Simulation summary

Co1 S2 [Pa-3] | SevenNet-0 (machine-learned potential) | formation enthalpy: -0.35 eV per atom; vs experimental value: formation enthalpy -36.6 kcal/mol, or -0.529 eV/atom (pyrite, 298 K)
Ag3 As2 Cs2 Rb1 [R-3m] | OFR2 | formation enthalpy: -0.37 eV per atom
Bi2 Sc6 Zn1 [P-62m] | SevenNet-l3i5 (machine-learned potential) | formation enthalpy: -0.47 eV per atom
Al6 As4 B1 Ga1 N4 [P1] | HSE06 (remark: doubtful: it includes the strain energy of another functional's geometry) | formation enthalpy: -0.60 eV per atom